First-principles data

triclinic CaFe₂(P₂O₇)₂ (P1̄, triclinic) by r²SCAN+U → elastic modulus c24 2.7 GPa, elastic modulus c25 -28.4 GPa, elastic modulus c26 6.2 GPa, elastic modulus c34 -11.0 GPa, elastic modulus c35 -13.4 GPa, elastic modulus c36 15.7 GPa
triclinic C₂₈H₄₆Pb (P1̄, triclinic) by r²SCAN+rVV10 → nearest-neighbour C–H distance 1.08 Å, shortest C–C distance 1.42 Å, nearest-neighbour Pb–C distance 2.75 Å
orthorhombic Ti₄AgBi (Cmmm, orthorhombic) by DFT (r2SCAN) → size of the spin moment per titanium atom with spin-orbit interaction included 0.75 μ_B
orthorhombic Ba₂MgSb₂ (Ibam, orthorhombic) by r²SCAN+rVV10 → average QTAIM atomic volume of Ba 31.6 Å^3, average QTAIM atomic volume of Mg 7.5 Å^3, average QTAIM atomic volume of Sb 58.3 Å^3
orthorhombic RbAuNpS₃ (Cmcm, orthorhombic) by r²SCAN+rVV10 → E_hull 0.0 meV/atom, cohesion energy 4.52 eV atom⁻¹, density 6.73 g/cm³
Ca2Br3Cl (P-3m1) by r²SCAN+rVV10 shifted to the HSE06 gap → absorption threshold for vertical transitions at α = 1 μm⁻¹ 6.36 eV, calculated absorption onset energy minus bandgap 0.42 eV, absorption threshold for vertical transitions at α = 10 μm⁻¹ 6.68 eV, direct absorption coefficient at 589 nm 0.00 per μm, photovoltaic efficiency limit of a 0.5 μm film from direct optical transitions 0.0 %
tetragonal HfZr₄Cu (P4/mmm, tetragonal) by DFT (r2SCAN) → imaginary dielectric function ε2 (interband only) at 0.5 eV 91, imaginary dielectric function ε2 (interband only) at 0.75 eV 72, imaginary dielectric function ε2 (interband only) at 1 eV 45, imaginary dielectric function ε2 (interband only) at 1.25 eV 34, imaginary dielectric function ε2 (interband only) at 1.5 eV 31, imaginary dielectric function ε2 (interband only) at 2 eV 18
hexagonal Hf₂PtP₂ (P6₃/mmc, hexagonal) by DFT (r2SCAN) → average Bader charge of Hf 1.80 e, average Bader charge of Pt -1.19 e, average Bader charge of P -1.20 e
rhombohedral Ag₃TeS₃Br (R3m, rhombohedral) by r²SCAN+rVV10 → average QTAIM atomic volume of Ag 20.7 Å^3, average QTAIM atomic volume of Te 29.4 Å^3, average QTAIM atomic volume of S 25.1 Å^3, average QTAIM atomic volume of Br 34.0 Å^3
NaYPu2S4 (P2/m) by DFT (r2SCAN) → net magnetization 0.00 μB per atom
tetragonal ScZr₄In₅ (P4/mmm, tetragonal) by DFT (r2SCAN) → Vzz at the Sc nucleus 1.05 ×10²¹ V/m², Sc quadrupolar asymmetry parameter ηQ 0.00, magnitude of the Sc quadrupole coupling constant 5.59 MHz, Sc NQR frequency ν_NQR (highest line) 1.20 MHz
orthorhombic K₂B₂S₅ (Pnma, orthorhombic) by r²SCAN+rVV10 → electron DOS effective mass 4.2 mₑ, NC (300 K) 2.1e+20 per cm³, energy separation to the next conduction band 0.00 eV, effective mass of a hole (m*h) 2.5 mₑ, density of states effective mass of holes 6.0 mₑ, Nv at 300 K 3.7e+20 per cm³
monoclinic C₈H₂₄Cl₂S₂Sb₂Sn (P2₁/c, monoclinic) by r²SCAN+rVV10 → ΔEf -0.21 eV atom⁻¹
SrZn2MnF8 (I-4) by r²SCAN+U → E_hull 44 meV/atom, density 4.57 g/cm³
triclinic Sr(HSeO₃)₂ (P1̄, triclinic) by r²SCAN+rVV10 → in-plane electron effective mass 4.6 mₑ, electron DOS effective mass 8.8 mₑ, NC (300 K) 6.6e+20 per cm³, energy separation to the next conduction band 0.00 eV, effective mass of a hole (m*h) 3.4 mₑ, in-plane hole effective mass m*h,∥ 3.6 mₑ
monoclinic BaSc₂F₈ (C2, monoclinic) by DFT (r2SCAN) → electron DOS effective mass 15 mₑ, NC (300 K) 1.5e+21 per cm³, energy separation to the next conduction band 0.03 eV, effective mass of a hole (m*h) 12 mₑ, density of states effective mass of holes 12 mₑ, Nv at 300 K 1e+21 per cm³